DFT results

When gaseous CF2BrCF2Br⁻ (doublet, anion of: 1,2-dibromotetrafluoroethane) is calculated with ωB97X-D3(BJ), the least positive Hirshfeld charge on one Br atom is -0.57 e, the most positive Hirshfeld charge on one Br atom is -0.20 e, the least positive Hirshfeld charge on one C atom is 0.01 e, the most positive Hirshfeld charge on one C atom is 0.09 e, the least positive Hirshfeld charge on one F atom is -0.09 e and the most positive Hirshfeld charge on one F atom is -0.07 e.
We ran ωB97X-D3(BJ) on gaseous Si2Br6⁻ (doublet, anion of: hexabromodisilane) and found that its least positive Hirshfeld charge on one Br atom is -0.24 e, its most positive Hirshfeld charge on one Br atom is -0.17 e, its Hirshfeld charge on each Si atom is 0.08 e, its lowest Hirshfeld spin population on one Br atom is 0.03, its highest Hirshfeld spin population on one Br atom is 0.15 and its lowest Hirshfeld spin population on one Si atom is 0.29.